DFT results

Compound & Space group & Functional & ΔH_f [eV atom⁻¹] \\
\hline
FeSi22O48P & P1 & r²SCAN & -2.9 \\
HfLa2N3 & C2/m & r²SCAN & -1.7 \\